Computed values

Formula & Space group & System & Functional & Remark & Result & observed \\
\hline
Ba2LaAg5Se6(20-3) surface & C2/m, No. 12 & - & r2SCAN+rVV10 & may be polar & γ_surf 0.65 J/m² & - \\
CaLa4Si3O13 & P63 & neutral O vacancy, O-rich & DFT-r2SCAN & - & ΔEf 6.13 eV & - \\
LiPbI3 & P21/m & (10-1) surface & r2SCAN+rVV10 & - & γ_surf 0.16 J/m² & - \\
Sr2SnSe4(010) surface & Ama2, No. 40 & - & r2SCAN+rVV10 & - & γ_surf 0.52 J/m² & - \\
Zr5Pt3(10-10) surface & P63/mcm, No. 193 & - & DFT-r2SCAN & - & γ_surf 1.83 J/m² & - \\
Mg8Hg3MoS12(010) surface & P1, No. 1 & differently terminated & DFT-r2SCAN & may be polar & γ_surf 0.53 J/m² & - \\
SrSb2P & C2/m & - & r2SCAN+rVV10 & - & heat of formation -0.58 eV per atom & - \\
In4BiAs3 & P-43m, No. 215 & - & r2SCAN+rVV10 & - & shear modulus 24 GPa; Young modulus 62 GPa & - \\
Ti4MoGe3 & P6322, No. 182 & - & DFT-r2SCAN & - & shear modulus 74 GPa; Young modulus 191 GPa & - \\
Hf24CrGe15 & Imm2 & - & DFT-r2SCAN & - & maximum local magnetic moment 2.78 μ_B; magnetization 0.04 T; absolute value of the spin polarization at EF 2 %; energy change from FM to the most stable non-FM ordering 7 meV per magnetic atom & - \\
Mn13Fe2 & P-421m, No. 113 & - & DFT-r2SCAN & - & ρ_calc 6.69 g cm⁻³; energy relative to competing phases 73 meV atom⁻¹; energy of cohesion 3.35 eV per atom; DOS at EF 0.52 per eV per atom & - \\
silica (SiO2) & I-42d, No. 122 & - & r2SCAN+rVV10 & - & electron effective mass 0.54 m₀ & SiO2 (amorphous): electron mass 0.5 m_e (film, tunnelling effective mass, thermally grown thin oxide, Fowler-Nordheim tunnelling) \\
Li2Au4In3 & C2/m & (001) surface & BEEF-vdW, on RPBE's structures & relaxed again to a volume 8% larger than its try's & adsorption energy ΔE_H calculated with the BEEF-vdW functional 0.42 eV; adsorption energy ΔE_Cl calculated with the BEEF-vdW functional -0.87 eV; hydrogen adsorption energy minus chlorine adsorption energy with the BEEF-vdW functional 1.29 eV & - \\
Nb5W2 & I4/mmm & - & DFT-r2SCAN & - & mean atomic volume 17.3 A^3/atom & - \\
Ba2Pt2In & C2/c, No. 15 & - & DFT-r2SCAN & - & mean atomic volume 27.6 A^3/atom & - \\
tetragonal Mo5Si3 & I4/mcm & - & DFT-r2SCAN & - & ρ_calc 8.23 g cm⁻³; energy relative to competing phases -28 meV atom⁻¹; energy of cohesion 5.66 eV per atom; DOS at EF 0.50 per eV per atom & density 8.24 g/cm³ (tetragonal) \\
NaCl-type lutetium bismuthide & - & - & DFT-r2SCAN & - & shear modulus 40 GPa; Young modulus 98 GPa & - \\
TiVRe2(211) surface & Fm-3m, No. 225 & - & DFT-r2SCAN & - & γ_surf 3.46 J/m² & - \\
stannite CuZn2GaS4(110) surface & - & - & DFT-r2SCAN & - & γ_surf 0.56 J/m² & - \\
Sr5Sn2As6 & Pbam, No. 55 & carriers: electrons & DFT-HSE06 & - & smallest principal electron effective mass (HSE06) 0.12 m₀; effective mass m* of electrons along the axis of largest mass from the HSE06 hybrid functional 0.23 m₀; assured HSE06 electron DOS effective mass 0.16 m₀; n-type Fermi surface complexity factor Nv*K* from HSE06 0.9; assured electron Fermi-surface complexity factor Nv*K* at the HSE06 level 0.9; minimum vertical separation between the two lowest conduction bands near the CBM (HSE06) 0.34 eV & - \\
mullite-type BiMn2O5(100) surface & - & differently terminated & DFT-r2SCAN & - & γ_surf 0.82 J/m² & - \\
Sr2Al3Ge & R-3m, No. 166 & - & DFT-r2SCAN & - & mean atomic volume 22.9 A^3/atom & - \\
OsAl(111) surface & Pm-3m, No. 221 & - & DFT-r2SCAN & - & γ_surf 2.69 J/m² & - \\
Li2Ti2Sb2O & I4/mmm & - & r2SCAN+rVV10 & - & elongation of the equilibrium morphology 1; ECS flatness 2.26; area fraction of the dominant facet family in the Wulff shape 50 %; ⟨γ⟩_Wulff 0.74 J/m²; formation energy ΔEf for a 5 nm crystallite -1.187 eV per atom; sphericity of the Wulff shape 0.82 & - \\
Ti2AuBe2(101) surface & P4/mbm, No. 127 & - & DFT-r2SCAN & - & γ_surf 2.60 J/m² & - \\
TiMoAl6 & P4/mmm, No. 123 & oxygen interstitial & DFT-r2SCAN & - & single-atom oxygen binding energy in the host 2.11 eV; V(host + one O atom) − V(host) 6.1 Å^3; O-induced change in net cell magnetic moment (one atom added) 0.00 μ_B & - \\
12R-Rb2LiFeF6 & R-3m, No. 166 & - & r2SCAN+U & - & ρ_calc 4.05 g cm⁻³; energy relative to competing phases -9 meV atom⁻¹ & - \\
Cu32MgCd15O64 & I-4, No. 82 & - & r2SCAN+U & - & mean atomic volume 10.6 A^3/atom & - \\
BiNiSe(210) surface & P213, No. 198 & ISPIN = 1 & RPBE & - & γ_surf 0.37 J/m² & - \\
Cs2Zr(BO3)2 & R-3m, No. 166 & - & DFT-r2SCAN & - & net magnetic moment μ 0.00 μB/atom & - \\
SmMn6Sn6 & P6/mmm, No. 191 & - & DFT-r2SCAN & - & mean atomic volume 20.1 A^3/atom & - \\
SrRh2B2 & Fddd & temperature: 1600 & PET-MAD corrected by r2SCAN, by classical dynamics & - & average coefficient of linear thermal expansion between 300 K and 1600 K from MD simulations using a DFT-corrected machine-learning potential 10.0 ×10⁻⁶ K⁻¹ & - \\